1. ZnHgCdS₃ [P2₁, No. 4], (100) surface, thickness t = 12.0 Å: r²SCAN+D3(BJ) calculated VBM–CBM gap 1.78 eV